Computed values

Bi7Pd12Ba2 (P-3) by r2SCAN => density of electronic states at εF 0.51 per eV per atom
IrCuZn6 (Pmm2) by r2SCAN => elastic modulus c44 39.7 GPa, elastic modulus c55 57.5 GPa, elastic modulus c66 41.0 GPa
GaIrRuSc (F-43m), ruthenium-99 Mössbauer spectra by r2SCAN => Ru isomer shift relative to Ru metal -0.55 mm/s, nuclear quadrupole coupling constant of ruthenium 0.00 mm/s
YAsS (I4/mmm) by r2SCAN => sulfur electric field gradient (Vzz) -2.54 ×10²¹ V/m², S quadrupolar asymmetry parameter ηQ 0.00, S quadrupolar coupling constant CQ (absolute value) 4.26 MHz, position of the highest-frequency peak in the sulfur NQR spectrum 2.13 MHz